DFT results

- SiO₂(101) (α-cristobalite, 4.9 single silanols/nm²), band of the Si-H stretch of SiH bonded to two N and O (one mode per cell) at the reacting site after the step Hf-O-H* + SiH(NMe2)3 → Hf-O-SiH(NMe2)2* + HNMe2 (earlier: HfCl4 binds at O-H and loses Cl as HCl, then H2O replaces the grafted group's Cl with OH, releasing HCl (three times)), cell area 1.6 nm²: PBEsol (remark: the product may have lower forms) mean bond distance of the stretching bonds 1.495 Å